{"compound": "silanol-terminated SiO2(101) in the α-cristobalite structure, αOH = 4.9 OH/nm² (single silanols only)", "system": "reaction O-H* + HfCp(NMe2)3 → O-Hf(NMe2)3* + CpH (first ligand exchange), lateral cell area of 1.63 nm²", "method": "HSE06-D3(BJ)//r2SCAN+rVV10", "remark": "not checked against measurements", "adsorption energy of the reactant before it reacts (negative values mean binding) [eV]": -1.13, "reaction energy for the lowest-energy site found, between separated reactants and separated products [eV]": -1.06}
{"compound": "Si0.5Ge0.5(100)-(2×1) surface, each dimer atom capped by one H", "system": "etch step (*Ge)2(*SiH)GeH + HCl(g) → (*Ge)(*SiH)GeHCl + *GeH (HCl breaking the Ge-Ge back bond), A = 1.22 nm² per surface cell", "method": "ωB97M-V//r2SCAN+rVV10", "remark": "not checked against measurements; one random arrangement of the alloy", "ΔE_ads before reaction (negative if bound) [eV]": -0.22, "reaction energy ΔEr from the isolated reactants to the product [eV]": 0.09}